Task: estimate the DD-r2SCAN result for N on O's site in wurtzite ZnO (P63mc) (net spin 2 μB at charge +3 and 1 μB at charge +2) (remark: one charge is never the lowest (negative U); from an extrapolated curve; such barriers missed their lab check, and real ones can be far lower).
Answer: classical capture barrier from the configuration-coordinate curves (electron capture at charge +3) 0.07 eV

Task: estimate the r2SCAN result for an interstitial Ag atom in α-quartz SiO$_2$ (net spin 1 μB at charge +2 and 0 μB at charge +1) (remark: one charge would lose its carrier to a band; such barriers missed their lab check, and real ones can be far lower).
Answer: classical capture barrier from the configuration-coordinate curves (hole capture at charge +1) 0.46 eV

Q: What does HSE06 give for Mo on the Hf site in monoclinic HfO$_2$ (P2$_1$/c) (net spin 0 μB at charge +2 and 1 μB at charge +1) (remark: such barriers missed their lab check, and real ones can be far lower)?
A: The classical capture barrier from the configuration-coordinate curves (electron capture at charge +2) is 1.91 eV and the Marcus capture barrier (electron capture at charge +2) is 2.18 eV.

Q: What does HSE06 give for a vacancy of C in 4H-SiC (P63mc) (on the quasi-cubic site of C, net spin 0 μB at charge +2 and 1 μB at charge +1) (remark: the carrier changes its orbital on the way; from an extrapolated curve; such barriers missed their lab check, and real ones can be far lower)?
A: The classical capture barrier from the configuration-coordinate curves (electron capture at charge +2) is 0.40 eV.